First-principles data

Bi3Ag4Ca4Sb (Pm) by TM (remark: doubtful: it includes the strain energy of another functional's geometry) → mixing energy relative to CaAgSb and CaAgBi in the Pnma structure 1.681 meV/atom